Task: estimate the r²SCAN+rVV10 result for C15Bi2O15W3 (P-1) (at 2 GPa) (remark: without LO-TO splitting).
Answer: maximum zone-center phonon frequency (no LO-TO splitting) 2137 cm⁻¹

Q: What does SG4 give for AgCuAuSn (Pmmm)?
A: The atomic volume is 16.8 A^3/atom.

Q: What does HSE06 hybrid DFT give for trigonal Al1 As1 In3 N3 (P3m1) (remark: doubtful: it includes the strain energy of another functional's geometry)?
A: The heat of formation is -0.12 eV per atom.

Task: estimate the PBEsol+U result for tetragonal neptunium tetrabromide (I4$_1$/amd).
Answer: net spin moment 0.60 μ_B/atom

Q: What does PET-OMat-S (machine-learned potential) give for tetragonal Al5 Mn4 Pd1 (P4/mmm)?
A: The atomic volume is 13.5 A^3/atom.

Q: What does PET-OMAD-S (machine-learned potential) give for rhombohedral Ag2 In1 La4 Rh1 (R$\bar{3}$m)?
A: The atomic volume is 26.1 A^3/atom.

Q: What does DFT (PBEsol) give for orthorhombic Ga4 Hf1 Ti2 (Immm)?
A: The cell parameter a is 3.141 Å, the b lattice parameter is 4.093 Å, the cell parameter along the c axis is 17.54 Å, the mass density is 8.147 g/cm3 and the avg. NN distance r$_{NN}$ is 2.573 Å.

Task: estimate the AM05 result for rhombohedral Cl1 Cs1 F6 (R$\bar{3}$m).
Answer: lowest zone-center optical phonon frequency (negative if imaginary) 52.02 cm⁻¹

Q: What does vdW-DF-cx give for rhombohedral Sc2 Sn1 Te4 (R$\bar{3}$m)?
A: The density of states within about 0.2 eV of the Fermi energy is 0.902 states/eV per atom and the relative energy vs. the I$\bar{4}$m2 polymorph is 495.6 meV per atom.

Task: estimate the HSE06+D3 result for hexagonal ordered Ga$_{0.5}$Al$_{0.5}$Se (P$\bar{6}$m2) (under biaxial strain of -1% in the (0001) plane).
Answer: out-of-plane strain ε$_⊥$ for the (0001) orientation 0.532 %

Q: What does HSE06 hybrid DFT give for monoclinic Al1 B1 Ga1 P3 (Cm)?
A: The CBM effective mass is 0.34 m_0.

Task: estimate the r2SCAN meta-GGA result for YSc3In2N6 (Amm2) (-2.4% biaxial strain in the (001) plane).
Answer: atomic volume 12.1 A^3/atom